bare Cu(111), ordered monolayer of the amine C8H19N (R-NH2 → RNH2*, R = octyl), 3.64 molecules per nm², 1 per cell | BEEF-vdW on rev-vdW-DF2 geometries (remark: not checked against measurements) | grafting energy per molecule from the vapour onto the ungrafted surface (favourable when negative) -0.69 eV | work function of the bare surface 4.99 eV